crystal & space group & case & functional & Seebeck coefficient at 600 K (doping 1e+18 per cm³) [μV/K] & Seebeck coefficient at 600 K (doping 1e+19 per cm³) [μV/K] & Seebeck coefficient at 600 K (doping 1e+20 per cm³) [μV/K] & Seebeck coefficient at 600 K (doping 1e+21 per cm³) [μV/K] \\
\hline
AgBiO$_2$ & P2$_1$/m, #11 & p-type transport & HSE06+SOC & 750 & 552 & 356 & 173 \\